DFT results

Compound; Symmetry; System; Functional; Remark; Result
the second transition state in the aqueous cleavage of the In-N bond of In(OH)2(H2O)-NH2 (a cluster model of InN) by HF; -; "3 further explicit waters, etchant at 1 mol/L, a path on which the metal first binds the new group; at this point: In-N breaks"; B3LYP-D4/C-PCM; -; "In-N distance (bond to the leaving group) 3.162 Å; magnitude of the imaginary frequency 113 cm-1"
amorphous In-Ga-Zn oxide (In:Ga:Zn = 3:1:2); -; O atom (neighbours In at 2.08 Å (which has 6 O), In at 2.10 Å (5 O), In at 2.10 Å (5 O)), defect-free, quenched sample 4; HSE06 ΔSCF on r²SCAN geometries; "not checked against measurements; a learned potential made the glass"; core-level O 1s binding-energy shift (relative to its element's mean in the defect-free film) -0.79 eV
adsorbed H atom on F-precovered Rh(111), F precoverage 13.9 × 10¹⁴ cm⁻²; -; A = 1.01 nm²; RPBE//rev-vdW-DF2; "the same calculation in rev-vdW-DF2 missed its lab check on clean surfaces; an adsorbed atom has sunk below the surface"; "formation energy (against H2(g)) 0.51 eV; change in adsorption energy from the clean surface (positive if weaker) 0.88 eV"
α-Ga₂O₃; -; point defect Kᵢ; r²SCAN with HSE06 band edges; a lower state may be missing; "highest stable charge 1 e; lowest stable charge 0.00 e"
breakdown of CH₃N(CH)CH already adsorbed on Al/Rh-terminated RhAl(110) into CH₃NCH* and CH*; -; -; harmonic transition-state theory on rev-vdW-DF2; this method missed its lab check on barriers; "log10 of the forward rate constant in s⁻¹ (200 °C) 3.6; log10 of the forward rate constant in s⁻¹ (300 °C) 5.3; log10 of the forward rate constant in s⁻¹ (400 °C) 6.6; log10 of the backward rate constant in s⁻¹ (300 °C, per site at unit coverages) 2.9"
bare amorphous Al2O3; -; reaction AlCl3(py)* + 3 H* (on O) → Al vacancy holding 3 H + AlCl3(py)(g) (py = pyridine) at a top Al atom (originally bonded to 3 O), 1.11 nm² cell; RPBE//r²SCAN+rVV10; "not checked against measurements; one patch of a glass that a learned potential made"; desorption energy of the etch product 0.77 eV
bare Pt(111); -; reaction RuCpEt(CO)2 → Ru(C5H5)(CO)2* + Et* (RuCpEt(CO)2 = dicarbonyl(cyclopentadienyl)(ethyl)ruthenium), 1.07 nm² cell, gas at 10 Pa; transition-state theory on optB88-vdW//r²SCAN+rVV10; "r2SCAN+rVV10 missed its lab check on sticking probabilities; a lower path may exist; its electronic state is in doubt; with estimated vibrations"; log10 of the rate constant of the reaction from the adsorbed state in s⁻¹ (250 °C) 3.2
gas-phase dissociative electron attachment e⁻ + MoO2Cl2(OMe2) → MoO2Cl(OMe2) + Cl⁻; -; -; ωB97M-V//ωB97X-D3(BJ); not checked against measurements; thermochemical threshold energy at 0 K -0.21 eV
otherwise hydrogen-terminated Si(001) 2x1 surface with non-rebonded SB-type steps; -; "reaction AsH2* + H* → AsH* + H2(g) (elimination from an adsorbed fragment; the group's H leaves with the other site's H, and its As atom bonds to that site) at two neighbouring atoms of a step's edge (Si-AsH2 and Si-H), surface supercell of 4.73 nm²"; transition-state theory on rev-vdW-DF2//r²SCAN+rVV10; not checked against measurements; "log10 of the rate constant of crossing the barrier in s⁻¹ (from the start of the path, 400 °C) 0.4; log10 of the rate constant of crossing the barrier in s⁻¹ (from the start of the path, 600 °C) 3.5; log10 of the rate constant of crossing the barrier in s⁻¹ (from the start of the path, 800 °C) 5.5; log10 of the rate constant of crossing the barrier in s⁻¹ (from the start of the path, 1000 °C) 6.9"
the gas-phase ion-pair formation e⁻ + RuCl2(OH) → RuCl2⁺ + OH⁻ + e⁻; -; -; B2GP-PLYP-D3(BJ)//ωB97X-D3(BJ); "not checked against measurements; a ground state's spin is unsure"; thermochemical threshold energy at 0 K 10.38 eV
oxygen vacancy (V_O) in low-density amorphous InGaZnO₄ (ρ = 5.53 g/cm³); -; simulation cell of 168 atoms, sample ID 5; r²SCAN + transition-state theory; "a learned potential made the glass; not checked against measurements; corrected for the glass's own relaxation"; "log10 of the defect's diffusivity in cm²/s (charge +2, at 100 °C) -20.1; log10 of the defect's diffusivity in cm²/s (charge +2, at 200 °C) -16.2; log10 of the defect's diffusivity in cm²/s (charge +2, at 300 °C) -13.6; log10 of the defect's diffusivity in cm²/s (charge +2, at 400 °C) -11.8"
OH-terminated amorphous Ta₂O₅ (4.7 OH nm⁻²); -; "reaction O-[C5H13O2Si]* + HfCl4 → O-HfCl3* + [C5H13O2Si]Cl at a full inhibitor layer of trimethoxy(propyl)silane (bound by Si(nPr)(OMe)3 + H* → SiC5H13O2* + CH4O; 1.6 per nm²), 1.27 nm² supercell, gas pressure 10 Pa"; transition-state theory on ωB97M-V//r²SCAN+rVV10; "not checked against measurements; one patch of a glass that a learned potential made; the slab has a lower form; with estimated vibrations"; log10 of the rate constant of the reaction from the adsorbed state in s⁻¹ (250 °C) -4.1
reaction intermediate of NbBr₅ + BH₃ → NbHBr₄ + BH₂Br (ligand exchange, gas phase); -; singlet state, after bond formation but before bond cleavage; ωB97X-D3(BJ); -; "B-Br distance (bond that the reaction forms) 2.09 Å; B-Br Mayer bond order (bond that the reaction forms) 0.73"
CH₃NCH₂* → CH₃NCH* + H* on the Si-terminated NiSi₂(111) surface; -; -; harmonic transition-state theory on RPBE//rev-vdW-DF2; -; "log10 of the forward rate constant in s⁻¹ (200 °C) 4.9; log10 of the forward rate constant in s⁻¹ (300 °C) 6.3; log10 of the forward rate constant in s⁻¹ (400 °C) 7.4; log10 of the backward rate constant in s⁻¹ (300 °C, per site at unit coverages) 8.7; log10 of the reaction probability per collision from the gas (300 °C) -6.5"
monoclinic ZrO2; P21/c; interstitial H, charge +1; r2SCAN; -; "distance from H to O (the nearest O) 0.98 Å; stretching force constant between H and O (the nearest O) 41.5 eV/Å²; distance from H to O (the 2nd nearest O) 1.93 Å; stretching force constant between H and O (the 2nd nearest O) -0.9 eV/Å²; distance from H to O (the 3rd nearest O) 2.29 Å; stretching force constant between H and O (the 3rd nearest O) -0.5 eV/Å²"
interstitial O in amorphous In-Ga oxide (In:Ga = 1:1); -; at a site where it rests at charge 0 as a peroxide ion, with O bonded to Ga at 1.96 Å, Ga at 2.01 Å, and O bonded to Ga at 1.89 Å; HSE06; "a learned potential made the glass; not checked against measurements, and a related check on crystals missed; a single hole may be bound too weakly; one site in one model"; "transition level below conduction band (0/-1) 0.64 eV; transition level below conduction band (-1/-2) 1.20 eV; transition level above valence band (0/-1) 1.95 eV; transition level above valence band (-1/-2) 1.39 eV"